Calculated properties

Q: What does r2SCAN+rVV10 give for the etch step (*Ge)2(*GeH)GeH + HBr(g) → (*Ge)(*GeH)GeHBr + *GeH (HBr breaking the Ge-Ge back bond) on H/Ge(100)-(2×1) with H-Ge-Ge-H dimers (cell area 1.28 nm²) (remark: not checked against measurements)?
A: The reactant adsorption energy (negative if bound) is -0.21 eV and the ΔE_rxn from isolated reactants to product is -0.02 eV.

Q: What does r2SCAN+rVV10 give for the reaction H2O → OH* + H* (dissociative adsorption) on bare (001) surface of monoclinic WO₃ (1.08 nm² supercell) (remark: not checked against measurements)?
A: The adsorption energy before reaction (negative if bound) is -1.24 eV, the energy of reaction, from isolated reactants to product is -0.13 eV and the ΔE_rxn from the separated reactants to the product, at the most favourable site found is -0.36 eV.

Task: estimate the RPBE//r2SCAN+rVV10 result for the etch step (*C)Si(OH)3 + H2O(g) → *CH + Si(OH)4(g) (H2O breaking the last Si-C back bond; once the site has reacted with 2 H2O) on H-covered 4H-SiC(0001) with one adatom bound to each topmost Si (cell area 0.98 nm²) (remark: not checked against measurements; on the hexagonally stacked one of this polytype's two terraces).
Answer: reactant adsorption energy (negative if bound) -0.21 eV

Task: estimate the RPBE//r2SCAN+rVV10 result for the reaction N-H* + InMe3 → N-InMe2* + CH4 (first ligand exchange) on θ-TaN(0001), with a full layer of NH in the places of the next N (0.89 nm² cell) (remark: not checked against measurements; its electronic state is in doubt).
Answer: adsorption energy before reaction (negative if bound) 0.53 eV and energy of the separated products relative to the separated reactants -0.22 eV

Task: estimate the RPBE//r2SCAN+rVV10 result for the reaction O-Ni(acac)* + H2 → O-NiH* + Hacac (co-reactant's ligand exchange; following O-H* + Ni(acac)2 → O-Ni(acac)* + Hacac; the grafted Ni is bonded to one O and one OH of the surface) on α-cristobalite SiO2(101) with 4.9 single silanols per nm² (1.63 nm² cell) (remark: not checked against measurements).
Answer: adsorption energy before reaction (negative if bound) 0.12 eV, energy of the separated products relative to the separated reactants 1.23 eV, ΔE_rxn from the separated reactants to the separated products, at the most favourable site found 1.10 eV, reaction energy excluding product desorption (separated reactants to adsorbed products) 1.19 eV and E_des of the gaseous product 0.04 eV

Q: What does rev-vdW-DF2//r2SCAN+rVV10 give for the reaction Si-H* + BEt3 → Si-BEt2* + C2H6 (ligand exchange on a hydrogen-ended surface) on Si(100)-2×1 fully terminated by H–Si–Si–H dimers (cell area 1.18 nm²) (remark: not checked against measurements)?
A: The reactant adsorption energy (negative if bound) is -0.51 eV, the reaction energy with reactants and products at infinite separation is -0.33 eV, the energy of the separated products relative to the separated reactants for the best site identified is -0.39 eV, the energy change on going from infinitely separated reactants to surface-bound products, before any desorb is -0.53 eV and the desorption energy E_des of the gaseous product is 0.20 eV.

Q: What does rev-vdW-DF2//r2SCAN+rVV10 give for the etch step *ZnF + HF(g) → *ZnF-F + H (on 1 O), where F is shared with Zn and Zn (HF splitting its H-F bond) on fluorinated wurtzite ZnO(10-10) at an F density of 11.9 per square nanometre (initial Zn coordination: O at 1.88, O at 1.93, O at 1.99, F at 2.05 Å, lateral cell area 1.34 nm²) (remark: not checked against measurements; the surface is metastable, as it has a lower form)?
A: The reactant adsorption energy (negative if bound) is -0.39 eV and the ΔE_rxn from isolated reactants to product is -0.76 eV.

Task: estimate the r2SCAN+rVV10 result for the etch step Cl2(g) → Cl (held as an anion, near the surface but with no covalent bond to it) + Cl (on its neighbour Si and a further Ge), with the surface's Si-Ge parted (the first reaction of Cl2 near the Si-Si back bond of (*Ge)(*Si)SiCl2; once the site has reacted with 1 Cl2) on Si₀.₅Ge₀.₅(100)(2×1) with one Cl per dimer atom (1.22 nm² supercell) (remark: not checked against measurements; includes the strain of a crowded layer; one random arrangement of the alloy).
Answer: adsorption energy before reaction (negative if bound) -0.21 eV and reaction energy referenced to the separated reactants 0.19 eV

Task: estimate the RPBE//r2SCAN+rVV10 result for the ligand transfer F* + TiCl4 → Cl* + TiFCl3, which hands Cl to a top Al atom (originally bonded to 2 O and 2 F; already with 1 Cl in place of as many F) on F-terminated α-Al₂O₃(0001) (10.2 F/nm²) (1.37 nm² supercell) (remark: not checked against measurements; the starting surface has a lower form).
Answer: adsorption energy before reaction (negative if bound) 0.23 eV and ΔE (separated reactants → separated products) 1.20 eV

Task: estimate the rev-vdW-DF2//r2SCAN+rVV10 result for the reaction Zn(C2H5)2(g) → ZnC2H5* + C2H5* (dissociative adsorption) at two atoms of one trimer (bare As and bare As) on clean GaAs(111)B-2×2 (1.66 nm² cell) (remark: not checked against measurements).
Answer: adsorption energy before reaction (negative if bound) -0.40 eV and energy of reaction, from isolated reactants to product -1.01 eV

Q: What does r2SCAN+rVV10 give for the reaction O-H* + WF6 → O-WF5* + HF (first ligand exchange) on OH-covered bixbyite Y₂O₃(111), bridging OH site density 3.1 per nm² (1.94 nm² supercell) (remark: not checked against measurements; a more strongly bound state lies off this path)?
A: The adsorption energy before reaction (negative if bound) is -3.33 eV.

Q: What does rev-vdW-DF2//r2SCAN+rVV10 give for the reaction N-SiH(NMe2)2* + NH2 → N-SiH(NH2)(NMe2)* + NMe2 (ligand's substitution by a radical; following N-H* + SiH(NMe2)3 → N-SiH(NMe2)2* + HNMe2; the grafted Si is bonded to one NH of the surface) on β-Si3N4(0001) with 6.0 NH2 and 6.0 NH per nm² (1.50 nm² cell) (remark: not checked against measurements; an electron probably moves on adsorption; the surface has already gained unpaired spins)?
A: The adsorption energy before reaction (negative if bound) is -0.71 eV.

Task: estimate the HSE06-D3(BJ)//r2SCAN+rVV10 result for the reaction In(CH3)3(g) → In(CH3)2* + CH3* (dissociative adsorption; In(CH3)2 goes to the Sb atom and CH3 to the Ga atom) at two bonded surface atoms (bare Ga and bare Sb) on clean GaSb(110) (1.58 nm² cell) (remark: not checked against measurements).
Answer: adsorption energy before reaction (negative if bound) -0.88 eV and energy of reaction, from isolated reactants to product -1.95 eV

Task: estimate the HSE06-D3(BJ)//r2SCAN+rVV10 result for the ligand transfer F* + ZrCl4 → Cl* + ZrFCl3, which hands Cl to a top La atom (originally bonded to 9 F) on LaF₃(0001) surface (1.33 nm² supercell) (remark: not checked against measurements).
Answer: adsorption energy before reaction (negative if bound) -2.17 eV, ΔE (separated reactants → separated products) -0.43 eV, E(adsorbed products) − E(separated reactants) -2.24 eV and desorption energy (E_des) of the gas-phase product 1.81 eV

Task: estimate the rev-vdW-DF2//r2SCAN+rVV10 result for the ligand transfer Cl* + Al(CH3)3 → CH3* + AlCl(CH3)2, which hands CH3 to a top Cu atom (originally bonded to 3 Cl) on CuCl(110) (1.60 nm² cell) (remark: not checked against measurements; the whole slab distorted, so it may not be the real surface).
Answer: adsorption energy before reaction (negative if bound) -0.58 eV and energy of the separated products relative to the separated reactants, in the most stable surface configuration found -0.13 eV

Q: What does HSE06-D3(BJ)//r2SCAN+rVV10 give for the etch step *In + *AsH2 + HF(g) → *In-F + AsH3(g) (HF turning AsH2 into AsH3; once the site has reacted with 2 HF) on bare InAs(110) (1.57 nm² cell) (remark: not checked against measurements)?
A: The reactant adsorption energy (negative if bound) is -0.61 eV, the ΔE_rxn with reactants and products at infinite separation is 0.87 eV, the overall reaction energy at the best site identified (reactants and products both separated) is 0.78 eV, the final-state energy relative to the separated reactants (products still adsorbed) is -0.27 eV and the desorption energy of the gas-phase product is 1.14 eV.

Q: What does RPBE//r2SCAN+rVV10 give for the ligand transfer F* + AlCl3 → Cl* + AlFCl2, which hands Cl to a top Hf atom (originally bonded to 6 F) on HfF4(100) (1.52 nm² cell) (remark: not checked against measurements)?
A: The adsorption energy before reaction (negative if bound) is -0.39 eV, the ΔE (separated reactants → separated products) is 0.14 eV, the E(adsorbed products) − E(separated reactants) is -0.25 eV and the desorption energy (E_des) of the gas-phase product is 0.39 eV.

Q: What does rev-vdW-DF2//r2SCAN+rVV10 give for the reaction ZrCp(NMe2)3 → Zr(C5H5)(NMe2)2* + NMe2* (dissociative adsorption) on pristine TiN(100) surface (1.16 nm² supercell) (remark: not checked against measurements; its electronic state is in doubt)?
A: The adsorption energy before reaction (negative if bound) is -1.95 eV, the energy of reaction, from isolated reactants to product is -2.38 eV and the ΔE_rxn from the separated reactants to the product, at the most favourable site found is -2.47 eV.

Q: What does HSE06-D3(BJ)//r2SCAN+rVV10 give for the reaction OH* + H2S → SH* + H2O (surface group's replacement) on a-InGaZnO₄ (6.9 OH/nm²) (cell area 1.16 nm²) (remark: not checked against measurements; one patch of a glass that a learned potential made)?
A: The reactant adsorption energy (negative if bound) is -0.63 eV and the energy of the separated products relative to the separated reactants for the best site identified is -0.61 eV.

Q: What does rev-vdW-DF2//r2SCAN+rVV10 give for the reaction N2H4(g) + H* → N2H3* + H2(g) (exchange with a surface group; the molecule's H atom bonds to the surface group's H atom, and the rest of the molecule stays on the surface) at a surface Al atom on otherwise clean AlN(11-20) surface (cell area 1.07 nm²) (remark: not checked against measurements)?
A: The reactant adsorption energy (negative if bound) is -2.35 eV, the reaction energy with reactants and products at infinite separation is -1.43 eV, the energy change on going from infinitely separated reactants to surface-bound products, before any desorb is -1.60 eV and the desorption energy E_des of the gaseous product is 0.16 eV.

Q: What does r2SCAN+rVV10 give for the reaction Co(CO)3(NO) → Co(CO)2(NO)* + CO (neutral ligand's displacement) on hydroxylated monoclinic HfO₂(-111) with 2.3 terminal and 2.3 bridging OH/nm² (1.31 nm² supercell) (remark: not checked against measurements; a more strongly bound state lies off this path)?
A: The adsorption energy before reaction (negative if bound) is -0.85 eV.

Q: What does HSE06-D3(BJ)//r2SCAN+rVV10 give for the reaction O-H* + Si2Cl6 → O-Si(SiCl3)Cl2* + HCl (first ligand exchange; SiCl3 = trichlorosilyl) on hydroxylated MgO(111), with 13.1 bridging OH per nm² (cell area 0.91 nm²) (remark: not checked against measurements; includes a rearrangement of the surface; that state lies past the path's highest saddle)?
A: The reactant adsorption energy (negative if bound) is -1.58 eV.

Task: estimate the RPBE//r2SCAN+rVV10 result for the reaction H2O → OH* + H* (dissociative adsorption) on bare Cu(111) (0.88 nm² cell) (remark: not checked against measurements).
Answer: adsorption energy before reaction (negative if bound) 0.07 eV, energy of reaction, from isolated reactants to product 0.52 eV and ΔE_rxn from the separated reactants to the product, at the most favourable site found 0.43 eV

Task: estimate the RPBE//r2SCAN+rVV10 result for the ligand transfer F* + Ga(NMe2)3 → NMe2* + GaF(NMe2)2, which hands NMe2 to a top Al atom (originally bonded to 6 F) on α-AlF₃(01-12) at its sixfold-coordinated site (1.92 nm² supercell) (remark: not checked against measurements).
Answer: adsorption energy before reaction (negative if bound) -0.48 eV, ΔE (separated reactants → separated products) 0.98 eV, E(adsorbed products) − E(separated reactants) 0.26 eV, desorption energy (E_des) of the gas-phase product 0.72 eV and energy of the separated products relative to the separated reactants, in the most stable surface configuration found 0.81 eV

Q: What does RPBE//r2SCAN+rVV10 give for the ligand transfer F* + HCOOH → HCOO* + HF, which hands HCOO to a top In atom (originally bonded to 3 O and 3 F) on fluorinated bixbyite In₂O₃(111) with 3.4 F/nm² (1.78 nm² supercell) (remark: not checked against measurements; the reagent may bind far more strongly at the surface's O)?
A: The adsorption energy before reaction (negative if bound) is -0.12 eV.

Task: estimate the rev-vdW-DF2//r2SCAN+rVV10 result for the reaction AsH3(g) → AsH2* + H* (dissociative adsorption; AsH2 goes to the Ga atom and H to the As atom) at two bonded surface atoms (bare Ga and bare As) on clean (110) surface of In₀.₅Ga₀.₅As (1.46 nm² supercell) (remark: not checked against measurements; one random arrangement of the alloy).
Answer: adsorption energy before reaction (negative if bound) -0.47 eV, energy of reaction, from isolated reactants to product -0.15 eV and ΔE_rxn from the separated reactants to the product, at the most favourable site found -0.57 eV

Q: What does r2SCAN+rVV10 give for the reaction Ga(CH3)3(g) → Ga(CH3)2* + CH3* (dissociative adsorption; Ga(CH3)2 goes to the N atom and CH3 to the Ga atom) at two bonded surface atoms (bare Ga and bare N) on clean (110) surface of GaAs (1.35 nm² supercell) (remark: not checked against measurements; the adsorbed state is at another site)?
A: The adsorption energy before reaction (negative if bound) is -0.97 eV.

Task: estimate the RPBE//r2SCAN+rVV10 result for the ligand transfer F* + SOCl2 → Cl* + SOFCl, which hands Cl to a top Ga atom (originally bonded to 3 F and 2 O) on fluorinated β-Ga₂O₃(010) with 11.6 F/nm² (1.37 nm² supercell) (remark: not checked against measurements; the surface is metastable, as it has a lower form).
Answer: adsorption energy before reaction (negative if bound) 0.02 eV, ΔE (separated reactants → separated products) -0.12 eV, E(adsorbed products) − E(separated reactants) 0.34 eV, desorption energy (E_des) of the gas-phase product -0.46 eV and energy of the separated products relative to the separated reactants, in the most stable surface configuration found -0.21 eV

Task: estimate the r2SCAN+rVV10 result for the reaction OH* + MeSO3H → O3SMe* + H2O (surface group's replacement) on hydroxylated anatase TiO₂(001) with 4.7 terminal OH/nm² (1.28 nm² supercell) (remark: not checked against measurements).
Answer: adsorption energy before reaction (negative if bound) -1.03 eV, energy of the separated products relative to the separated reactants -0.54 eV, reaction energy excluding product desorption (separated reactants to adsorbed products) -1.36 eV and E_des of the gaseous product 0.82 eV

Task: estimate the HSE06-D3(BJ)//r2SCAN+rVV10 result for the etch step *PH + HCl(g) → Cl (on 1 Ga) + *PH-H (HCl splitting its H-Cl bond; once the site has reacted with 1 HCl) on pristine GaP(110) surface (1.25 nm² supercell) (remark: not checked against measurements).
Answer: adsorption energy before reaction (negative if bound) -0.84 eV and reaction energy referenced to the separated reactants -0.55 eV

Task: estimate the r2SCAN+rVV10 result for the ligand transfer F* + Si(CH3)4 → CH3* + SiF(CH3)3, which hands CH3 to a top Li atom (originally bonded to 5 F) on LiF(100) surface (1.18 nm² supercell) (remark: not checked against measurements).
Answer: adsorption energy before reaction (negative if bound) -0.32 eV, ΔE (separated reactants → separated products) 1.95 eV and E(adsorbed products) − E(separated reactants) 2.63 eV

Q: What does r2SCAN+rVV10 give for the reaction O2 → O* + O* (dissociative adsorption) on bare Ir(111) (1.02 nm² cell) (remark: not checked against measurements)?
A: The adsorption energy before reaction (negative if bound) is -1.37 eV, the energy of reaction, from isolated reactants to product is -2.57 eV and the ΔE_rxn from the separated reactants to the product, at the most favourable site found is -3.80 eV.